DFT results

PET-MAD, by classical dynamics predicts that BaMgH4 (Cmcm) (element: H, temperature: 600, vacancies: 2) has a log10 of H's tracer diffusion coefficient (or its upper limit) at 600 K with 2% of its sites empty, in dynamics under a universal potential of -6.39 cm²/s, a log10 of H's ionic conductivity (or its upper limit) at 600 K with 2% of its sites empty, in dynamics under a universal potential of -1.08 S/cm and an activation energy of H's diffusion with 2% of its sites empty, in dynamics under a universal potential of 0.34 eV.
PET-MAD, by classical dynamics gives rock-salt cesium hydride (Fm-3m, no. 225) (element: H, temperature: 600, vacancies: 2) a log10 of H's tracer diffusion coefficient (or its upper limit) at 600 K with 2% of its sites empty, in dynamics under a universal potential of -5.98 cm²/s, a log10 of H's ionic conductivity (or its upper limit) at 600 K with 2% of its sites empty, in dynamics under a universal potential of -1.26 S/cm and an activation energy of H's diffusion with 2% of its sites empty, in dynamics under a universal potential of 0.41 eV.